SevenNet-l3i5 (machine-learned potential) gives Co3NiSi8 (space group Cmmm) an average volume per atom of 12.9 Å^3/atom.